[PW6B95-D3(BJ)//ωB97X-D3(BJ)] prereaction complex for the ligand exchange SnCl2(g) + In(CH3)3(g) → Sn(CH3)Cl(g) + In(CH3)2Cl(g), in the singlet electronic state (remark: not checked against measurements): enthalpy relative to the separated reactants at 298 K = -16.0 kJ mol⁻¹
[r²SCAN-D4//ωB97X-D3(BJ)] prereaction complex for the ligand exchange NbH3F2(g) + BH3(g) → NbH4F(g) + BH2F(g), in the singlet electronic state (remark: not checked against measurements): enthalpy relative to the separated reactants at 298 K = -178.1 kJ mol⁻¹
[r²SCAN-D4//ωB97X-D3(BJ)] product adduct in the gas-phase ligand-exchange reaction of YCl3 with AlI3 to give YCl2I and AlClI2, in the singlet electronic state (remark: not checked against measurements): enthalpy relative to the separated reactants at 298 K = -158.1 kJ mol⁻¹
[r²SCAN-D4//ωB97X-D3(BJ)] reactant complex (RC) of the protolysis WO(OH)Cl3(g) + H2O(g) → WO(OH)2Cl2(g) + HCl(g), in the singlet electronic state (remark: not checked against measurements): enthalpy relative to the separated reactants at 298 K = -66.2 kJ mol⁻¹
[PBE0-D3(BJ)//ωB97X-D3(BJ)] reactant complex of the gas-phase addition Nb((CH3)3CN)(N(CH3)2)3 + SiH2Cl2 → Nb(SiH2ClNC(CH3)3)(N(CH3)2)3Cl, in the singlet electronic state (remark: not checked against measurements): enthalpy relative to the separated reactants at 298 K = -49.5 kJ mol⁻¹
[PW6B95-D3(BJ)//ωB97X-D3(BJ)] pre-reaction complex of the gas-phase oxidative addition Ir(Me-amd)(CO) + H2O → IrH(Me-amd)(OH)(CO), singlet; Me-amd: N,N'-dimethylacetamidinate (remark: not checked against measurements): enthalpy relative to the separated reactants at 298 K = -96.1 kJ mol⁻¹
[PW6B95-D3(BJ)//ωB97X-D3(BJ)] prereaction complex for the ligand exchange HfH2Cl2(g) + AlH3(g) → HfH3Cl(g) + AlH2Cl(g), in the singlet electronic state (remark: not checked against measurements): enthalpy relative to the separated reactants at 298 K = -179.1 kJ mol⁻¹
[r²SCAN-D4//ωB97X-D3(BJ)] the reactant complex of the gas-phase oxidative addition Ir(hfac)(CO) + HCl → IrH(hfac)Cl(CO), singlet; hfac: hexafluoroacetylacetonate (remark: not checked against measurements): enthalpy relative to the separated reactants at 298 K = -114.3 kJ mol⁻¹
[PBE0-D3(BJ)//ωB97X-D3(BJ)] the reactant complex of the gas-phase ligand exchange W((CH3)3CN)2(N(CH3)2)2 + SiH2Cl2 → W((CH3)3CN)2(N(CH3)2)Cl + SiH2ClN(CH3)2, singlet (remark: not checked against measurements): enthalpy relative to the separated reactants at 298 K = -23.1 kJ mol⁻¹
[PW6B95-D3(BJ)//ωB97X-D3(BJ)] the reactant complex of the gas-phase abstraction Mo(PhMe)2 + OH → Mo(cyclo[C(CH2)CHCHCHCHCH])(PhMe) + H2O, doublet (remark: not checked against measurements): enthalpy relative to the separated reactants at 298 K = -92.2 kJ mol⁻¹
[ωB97M-V//ωB97X-D3(BJ)] the reactant complex of the gas-phase protolysis MoO(OH)Cl3 + H2O → MoO(OH)2Cl2 + HCl, singlet (remark: not checked against measurements): enthalpy relative to the separated reactants at 298 K = -64.8 kJ mol⁻¹
[r²SCAN-D4//ωB97X-D3(BJ)] reactant complex (RC) of the protolysis Ta(CH3)2(NH2)Cl2(g) + NH3(g) → Ta(CH3)(NH2)2Cl2(g) + CH4(g), in the singlet electronic state (remark: not checked against measurements): enthalpy relative to the separated reactants at 298 K = -61.9 kJ mol⁻¹
[PBE0-D3(BJ)//ωB97X-D3(BJ)] reactant complex (RC) for the abstraction MoBr4(g) + SiCl3(g) → MoBr3(g) + SiBrCl3(g), spin quartet (remark: not checked against measurements): enthalpy relative to the separated reactants at 298 K = -58.0 kJ mol⁻¹
[PBE0-D3(BJ)//ωB97X-D3(BJ) (ωB97X-V for some structures)] reactant complex (RC) of the protolysis ReCl5(g) + CH3OH(g) → Re(CH3O)Cl4(g) + HCl(g), triplet state (remark: not checked against measurements; strong spin-orbit coupling is left out): enthalpy relative to the separated reactants at 298 K = -66.2 kJ mol⁻¹
[PBE0-D3(BJ)//ωB97X-D3(BJ)] reactant complex of the gas-phase abstraction SiH(N(CH3)2)3 + Br → Si(N(CH3)2)3 + HBr, doublet state (remark: not checked against measurements): enthalpy relative to the separated reactants at 298 K = -66.3 kJ mol⁻¹
[ωB97M-V//ωB97X-D3(BJ)] reactant complex (RC) of the protolysis InClI2(g) + HI(g) → InI3(g) + HCl(g), in the singlet electronic state (remark: not checked against measurements): enthalpy relative to the separated reactants at 298 K = -25.9 kJ mol⁻¹